Simulation summary

## N5 Ta3 W2 (#38), point defect V_{W} (q = 0) (site 2 of 2), 50-atom supercell
vdW-DF-cx results
mean density of states in a window of roughly ±0.4 eV centred on E_F: 0.241 states/eV per atom

## As1 Pd2 Te1 (010) surface (#14), 16.1 Å thick
MS-PBEl results
mean density of states in a window of roughly ±0.2 eV centred on E_F: 0.495 states/eV per atom

## Cl1 Cs2 H1 O1 (#11)
DFT-PBEsol results
frequency of the lowest Γ-point optical mode (negative values denote imaginary frequencies): 26.02 1/cm

## Ir8 Mn1 Re1 (#83)
WC results
mean density of states in a window of roughly ±0.4 eV centred on E_F: 0.896 states/eV per atom
spin polarization near E_F: -0.95 %
largest local magnetic moment (spin contribution): 2.808 Bohr magnetons

## Pt3 S1 Se4 Te1 (#156), point defect Cl_{Se} (site 4 of 4), site fraction 1/16
r²SCAN+D3(BJ) results
mean density of states in a window of roughly ±0.4 eV centred on E_F: 0.265 states/eV per atom

## Se6 Sn2 V1 (#162), sheet, 1 monolayer
rev-vdW-DF2 results
remark: doubtful: the cells may differ in a second way, such as a distortion that only some of them made, so their differences needn't come from the stated change
mean density of states in a window of roughly ±0.2 eV centred on E_F: 0.541 states/eV per atom

## Ag2 In1, (101) film, around 8 Å thick, {610} surface in the parent cubic setting, substitutional Bi on the outermost In sites
hybrid DFT (HSE06) results
workfunction: 4.16 eV

## Ir1 Pt1 Si2 Sr2 (#115)
DFT (LDA) results
remark: doubtful: it includes the strain energy of another functional's geometry
ΔE_mix vs. P4/nmm SrIrSi and P4/nmm SrPtSi: -4.553 meV/atom

## C1 Ga2 V3 (#213), point defect Si_{Ga}, site fraction 1/8
DFT (r2SCAN) results
lattice parameter along the a axis: 6.588 angstrom
⟨d⟩ from the doped site to its 12 NNs: 2.650 angstrom
atomic volume change ΔΩ/Ω_0: -0.707 %

## Ca1 Cu1 La1 Se2 Te1 (#63), point defect Cu_{Te} (q = 0), supercell size: 36 atoms, reference: pure elements
PET-MAD-S 1.6 (machine-learned potential) results
formation energy E_f: 3.66 eV

## Ca1 In2 Ir1 (001) surface (#63), 8.0 Å thick
DFT (r2SCAN) results
avg. NN distance r_NN: 2.766 angstrom
z_max − z_min of the slab's atomic positions: 7.031 angstrom
closest atom–atom distance: 2.671 angstrom

## Mg2LaAu4Zn (R-3m), (11-20) surface, 9.0 Å film
DFT-PBEsol results
mean density of states in a window of roughly ±0.2 eV centred on E_F: 0.576 states/eV per atom

## Pd7In (Fm-3m), Zn substituting for In, 1 in 4
r²SCAN+SOC results
mean density of states in a window of roughly ±0.4 eV centred on E_F: 1.142 states/eV per atom

## Br6 Fr2 In1 Sc1 (#225), point defect Zn_{In}, site fraction 1/4
hybrid DFT (HSE06) results
total spin magnetic moment of the cell: 1 Bohr magnetons
largest local magnetic moment (spin contribution): 0.383 Bohr magnetons

## C1 Hf6 N2 (11-20) surface (#162), 8.3 Å thick
DFT-PBEsol results
remark: doubtful
mean density of states in a window of roughly ±0.2 eV centred on E_F: 1.071 states/eV per atom

## Co3 Zn1 (11-20) surface (#166), 7.5 Å thick
SevenNet-l3i5 (machine-learned potential) results
surface energy γ: 2.05 J m⁻²

## Tl3 Yb1 (111) surface (#221), 5.4 Å thick
hybrid DFT (HSE06) results
remark: doubtful
mean density of states in a window of roughly ±0.2 eV centred on E_F: 0.386 states/eV per atom

## Co2 Hf2 In1 (#127)
hybrid DFT (HSE06) results
remark: doubtful: it includes the strain energy of another functional's geometry
ΔE_f: -0.16 eV/atom

## boron monoselenide (BSe) (#164), sheet, 1 monolayer
HSE06+D3 results
cleaving energy: 0.21 J m⁻²

## B4 Ni1 Zr1 (#65), point defect Pt_{Ni}, site fraction 1/4
hybrid DFT (HSE06) results
mean density of states in a window of roughly ±0.4 eV centred on E_F: 0.215 states/eV per atom

## Hf4 S3 Se4 Te1 (#156), point defect Lu_{Hf} (site 2 of 4), site fraction 1/12
r²SCAN+SOC results
remark: doubtful: it includes the strain energy of another functional's geometry
ΔE_sub: 0.01 eV

## C2 Fe1 P2 Ru3 Sc2 (#8)
vdW-DF2 results
remark: doubtful: it includes the strain energy of another functional's geometry
ΔE_mix vs. Cmcm ScFe2CP and Cmcm ScRu2CP: 11.82 meV/atom

## Ag3 Ni1 Pt1 Y3 (#190)
DFT-PBEsol results
calculated E_g: 0.00 eV

## Pt2 W1 (#63)
hybrid DFT (HSE06) results
mean density of states in a window of roughly ±0.2 eV centred on E_F: 0.314 states/eV per atom